Calculated properties

formula & space group & system & theory & remark & result \\
\hline
BaAuGe & P2_13, #198 & - & BLYP & - & density of states within about 0.4 eV of the Fermi energy 0.475 states/eV per atom \\
Ni7B3 & P6_3mc, #186 & - & r²SCAN-L & - & density of states within about 0.4 eV of the Fermi energy 0.593 states/eV per atom \\
monoclinic Pt3Si & - & - & r²SCAN+rVV10 & - & density of states within about 0.4 eV of the Fermi energy 0.298 states/eV per atom \\
PdCu6Zn & P-6m2 & Pt substituting for Pd, 1 in 6 & DFT-HSE06 & - & density of states within about 0.4 eV of the Fermi energy 0.245 states/eV per atom \\
A15 Nb3Pt & Pm-3n, #223 & Pb_Nb, 16.7% Pb & r²SCAN+SOC & - & density of states within about 0.4 eV of the Fermi energy 0.807 states/eV per atom \\
Pt2PdAl & Fmmm, #69 & Sn_Al, 1 in 8 & r²SCAN+SOC & - & density of states within about 0.4 eV of the Fermi energy 0.532 states/eV per atom \\
Sc2Co3Ga & R-3m, #166 & Zr_Sc, 1 in 8 & DFT-HSE06 & - & density of states within about 0.4 eV of the Fermi energy 0.500 states/eV per atom \\
Y2Sc2BBr5 & C2/m, #12 & neutral Sc_Y, 30-atom cell & SCAN+rVV10 & - & density of states within about 0.4 eV of the Fermi energy 0.390 states/eV per atom \\
A15 Zr3Au & Pm-3n & - & WC & - & density of states within about 0.4 eV of the Fermi energy 1.061 states/eV per atom \\
Sc6Au5Ga & Cmmm & - & r²SCAN+SOC & - & density of states within about 0.4 eV of the Fermi energy 0.627 states/eV per atom \\
Ti4Co7Ge6 & Im-3m, #229 & - & HSEsol & - & density of states within about 0.4 eV of the Fermi energy 0.605 states/eV per atom \\
Zr2MnPt9 & P4/mmm & - & DFT-PBEsol & - & density of states within about 0.4 eV of the Fermi energy 0.533 states/eV per atom; degree of spin polarisation around EF 21.30 %; max. atomic spin moment ms 3.983 Bohr magnetons \\
Ca2HfPt4Ga3 & P-4m2 & neutral C interstitial, 30-atom cell & r²SCAN+SOC & - & density of states within about 0.4 eV of the Fermi energy 0.372 states/eV per atom \\
Ba2PtInO6 & Fm-3m, #225 & - & r²SCAN-L & - & density of states within about 0.4 eV of the Fermi energy 0.582 states/eV per atom \\
Ti2Ge & P4/nmm & - & DFT (LDA) & - & density of states within about 0.4 eV of the Fermi energy 0.915 states/eV per atom \\
Ba9In4 & P-1, #2 & - & DFT-PBEsol & - & density of states within about 0.4 eV of the Fermi energy 1.135 states/eV per atom \\
Ti6O & C2/m & Bi substituting for Ti, 1 in 24 & DFT-HSE06 & - & density of states within about 0.4 eV of the Fermi energy 0.611 states/eV per atom \\
Fe2Pt5Ni7 & P4/mmm & Zn substituting for Ni (site 3 of 4), 14.3% Zn & HISS & - & density of states within about 0.4 eV of the Fermi energy 0.299 states/eV per atom; degree of spin polarisation around EF -35.56 %; net spin magnetic moment per cell 14.55 Bohr magnetons; max. atomic spin moment ms 3.489 Bohr magnetons \\
LaPdAl11 & P-1, #2 & - & DFT-HSE06 & - & density of states within about 0.4 eV of the Fermi energy 0.365 states/eV per atom \\
Ti3Co5 & Pbam & neutral H interstitial, 32-atom cell & r²SCAN+rVV10 & doubtful & density of states within about 0.4 eV of the Fermi energy 0.645 states/eV per atom; degree of spin polarisation around EF -3.67 %; net spin magnetic moment per cell 15.7 Bohr magnetons; max. atomic spin moment ms 1.533 Bohr magnetons \\
Pt3Se4 & I4_1/amd, #141 & Sb_Pt (6-fold site), 1 in 12 & HISS & - & density of states within about 0.4 eV of the Fermi energy 0.258 states/eV per atom \\
MoNiAu2 & P4mm, #99 & neutral Ni_Au (next to 8 Au and 4 Ni), 32-atom cell & DFT-r2SCAN & - & density of states within about 0.4 eV of the Fermi energy 0.710 states/eV per atom \\
eta2-AlCu & C2/m, #12 & Ga_Cu (site 2 of 3), 6.67% Ga & OFR2 & - & density of states within about 0.4 eV of the Fermi energy 0.226 states/eV per atom \\
PdMoP2 & P6_3/mmc, #194 & neutral P_i, 32-atom cell & vdW-DF-cx & - & density of states within about 0.4 eV of the Fermi energy 0.357 states/eV per atom \\